Calculated properties

Within r²SCAN+rVV10, a top Hf atom (originally bonded to 6 F; already out on the surface, 6.3 Å from its lattice site) carrying 1 acac (the surface has 1 F fewer) on fluorinated monoclinic HfO2(-111), with 18.3 F per nm² (in a rebuilt form of the surface, 1.31 nm² cell) (remark: the surface has many rebuilt forms, and lower ones may exist; the surface is metastable, as it has a lower form) is found to have a Bader net atomic charge (NAC) of Hf of 2.83 e, a total net charge on the ligands (Bader) of -0.50 e, an outward relaxation of the Hf atom of -0.30 Å, a minimum Hf-surface bond length of 2.06 Å and a remaining surface coordination of the Hf atom, ligands excluded of 3.